crystal, space group, case, theory, remark, result
InGaZnO4 in a low-density amorphous state at 4.75 g/cm³, -, "O atom (of a hydroxyl; neighbours Ga at 1.87 Å (which has 4 O), In at 2.21 Å (6 O); H at 0.964 Å; 0.96 Å from the defect) at interstitial H (charge +1; as a hydroxyl; nearest metals Ga at 2.4 Å, In at 2.7 Å, Ga at 3.3 Å, Zn at 3.5 Å and Ga at 3.7 Å), broadened by 1 eV, energy scale aligned to the experimental peak of ZnO", LAK with a full core hole on r²SCAN geometries, such values missed their lab check; a learned potential made the glass, O K-edge absorption threshold (taken at a cross-section of 0.25 Mb) 533.44 eV; normalized first moment of the O K-edge XAS spectrum over 528–548 eV 539.19 eV; position of the 1st of 2 absorption peaks at the O K edge 535.7 eV; energy of the 2nd of 2 peaks in the O K-edge XANES 540.9 eV
β-ZrF4(100) with one added ZrF4 unit, -, "reaction Zr* + 4 F* + 3 Ga(NMe2)3(g) → ZrF(NMe2)3(g) + 3 GaF(NMe2)2(g) at the added Zr atom (originally bonded to 6 F), 1.54 nm² cell", rev-vdW-DF2//r²SCAN+rVV10, r2SCAN+rVV10 missed its lab check on which materials etch, overall reaction energy per removed atom 2.66 eV
CH4 adsorbed on bare IrO2(110), -, "coverage 0.83 per nm², intact", RPBE, the same calculation in r2SCAN+rVV10 missed its lab check; the thin slab distorts, adsorption energy (negative if bound) -0.11 eV
interstitial oxygen near the Si2N2O/Si(001) heterointerface, -, "depth of 4.4 Å in amorphous Si2N2O from interface 1, 2 Si neighbor(s) in charge state 0, 3 Si neighbor(s) in charge state -2", HSE06, one site in one model, "net magnetic moment (spin only) in charge state -1 1 Bohr magnetons; closest-neighbor bond length of the O atom, to Si, charge state -1 1.662 angstrom; net atomic charge on the O atom from IAO population analysis, charge state -1 -0.85 e; highest Hirshfeld atomic spin density, on N, q = -1 0.70 Bohr magnetons"
amorphous In-Ga-Zn oxide (In:Ga:Zn = 2:3:1), -, "O atom (bonded to 2 In and 2 Ga; to 1 In and 2 Ga without the defect; 3.08 Å from the defect) at an O vacancy holding one H (charge +1; as H on metal; the missing O was bonded to 2 Ga and 1 Zn; nearest metals Ga at 1.7 Å, Zn at 2.2 Å, Ga at 2.2 Å, Zn at 2.8 Å and Ga at 3.2 Å)", HSE06 on r²SCAN geometries, such values missed their lab check; a learned potential made the glass; includes a lasting rearrangement of the glass, oxygen-17 quadrupolar coupling C_Q -2.65 MHz
otherwise unpassivated InP(110) surface, -, "reaction AsH3(g) + Cl* → AsH2* + HCl(g) (exchange with a surface group; the molecule's H atom bonds to the surface group's Cl atom, and the rest of the molecule stays on the surface) at a surface In atom, H on an adjacent P, 1.47 nm² surface cell", transition-state theory on ωB97M-V//r²SCAN+rVV10, not checked against measurements; the barrier may be largely the molecule's release from another site; the products lie above the transition state; the saddle may be that of another motion, log10 of the rate in s⁻¹ per unoccupied site for gas-phase reactant at 1 Torr crossing the barrier at 400 °C -0.6; log10 of the rate in s⁻¹ per unoccupied site for gas-phase reactant at 1 Torr crossing the barrier at 550 °C 0.1; log10 of the rate in s⁻¹ per unoccupied site for gas-phase reactant at 1 Torr crossing the barrier at 700 °C 0.6; log10 of the rate constant in s⁻¹ from the adsorbed state at 400 °C 3.6; log10 of the rate constant in s⁻¹ from the adsorbed state at 550 °C 5.3; log10 of the rate constant in s⁻¹ from the adsorbed state at 700 °C 6.5
germanium (Ge), -, substitutional Ta (Ta_Ge), DD-RSH-CAM, -, d_NN(Ta–Ge) at q = 0 2.51 angstrom; displacement of Ta from the lattice site in charge state 0 0.19 angstrom
Si3Ge in the P-4m2 structure with 2.08% substitution of Si by Pb (7.5×10²⁰ cm⁻³), -, "long-range-ordered alloy, q = 0 dopant with periodic images, nearest neighbors 2 Si and 2 Ge, r2SCAN lattice of the undoped host, site point group mm2, no SOC", HSE06 on r²SCAN geometries, not checked against measurements, theoretical intrinsic band gap of the host material 0.908 eV
CH2OH* → CH2* + OH* on Al-terminated NiAl(100), -, -, rev-vdW-DF2, not checked against measurements, ΔE of reaction with adsorbates at infinite separation -1.85 eV
gallium on the aluminum site near the Al2O3/Al0.25Ga0.75N(0001) interface, -, "4.8 Å into the amorphous Al2O3 from interface 1, the Ga face, (0001), of Al0.25Ga0.75N against Al2O3, at a site bonded to 4 O, Fermi level at the VBM of Al0.25Ga0.75N, against α-Ga and fcc Al", HSE06, one site in one model; a hybrid's energy for a metal is a doubtful reference; not checked against measurements, formation energy for a defect charge of 0 2.73 eV; formation energy for a defect charge of -1 6.92 eV; formation energy for a defect charge of -2 10.31 eV
one adsorbed Zr atom on an Ni(100) substrate, -, -, transition-state theory on r²SCAN+rVV10 with RPBE's prefactor, "this method missed its lab check on barriers; the adatom is metastable, as it's lower once it enters or rearranges the surface", hopping rate per path in the easiest direction at 25 °C 10000 s⁻¹; hopping rate per path in the easiest direction at 100 °C 480000 s⁻¹; hopping rate per path in the easiest direction at 250 °C 3.8e+07 s⁻¹; hopping rate per path in the easiest direction at 400 °C 4.4e+08 s⁻¹
HCHO adsorbed on N-terminated ε-TaN(10-11), -, -, detailed balance with unit sticking on rev-vdW-DF2, this method missed its lab check on binding energies, log10(k_des/s⁻¹) at 200 °C -15.8; log10(k_des/s⁻¹) at 300 °C -10.1; log10(k_des/s⁻¹) at 400 °C -6.0
amorphous In-Ga-Zn oxide (In:Ga:Zn = 4:1:1), -, "In atom (bonded to 5 O and 1 H; to 6 O without the defect; 1.97 Å from the defect) at an O vacancy with one H 3.7 Å away (charge -1; as H on metal; the missing O was bonded to 4 In; the metals nearest to the vacant site are Ga at 1.7 Å, In at 1.7 Å, In at 1.8 Å, In at 3.2 Å and Zn at 3.6 Å)", r2SCAN, "such values missed their lab check, which had only other elements; a learned potential made the glass; it may ionize in a larger cell; metals trap two of the electrons, and in HSE06 such forms are almost never as stable as charge +1", ¹¹⁵In C_Q -188 MHz; quadrupole asymmetry parameter η 0.71
intermetallic OsAl, #221, "random substitution of aluminum by osmium, 6.1 defects per 100 total sites or 12% of Al sites, initial moments parallel, no phonons, isotropic average, spin-up and spin-down conductivities summed", LDA + Kubo-Greenwood on PBEsol geometries, "spin mixing could raise it; spin-orbit coupling, which is left out, would probably raise it; relaxed without spin", residual resistivity ρ_0 50.0 μΩ·cm; residual resistivity per unit defect concentration 8.2 μΩ cm per % of sites
single Cd atom on free-standing monolayer 1H-MoTe2 with one Te of the top layer substituted by O, -, adsorbed from above, r²SCAN+rVV10, this method missed its lab check, h above the central plane of the sheet 3.65 angstrom
amorphous In-Zn-O with In:Zn = 2:1, -, "O atom (bonded to 2 In and 2 Zn; 3.13 Å from the defect) at an O vacancy holding one H (charge +1; as H on metal; the missing O was bonded to 4 In; nearest metals In at 2.1 Å, In at 2.2 Å, In at 2.4 Å, In at 2.8 Å and Zn at 3.7 Å)", LAK on r²SCAN geometries, "such values missed their lab check; a learned potential made the glass; the structure isn't a minimum in HSE06; the sign means little, as η is near 1", oxygen-17 quadrupolar coupling C_Q 1.89 MHz